1. Si vacancy near the interface of SiO2 on 4H-SiC(11-20), 4-fold C-coordinated site in 4H-SiC, 5.3 Å away from interface 2: HSE06 (remark: one site in one model; this method missed its lab check) C-13 Fermi-contact coupling constant of the atom with the highest spin density, charge state -2 65.8 MHz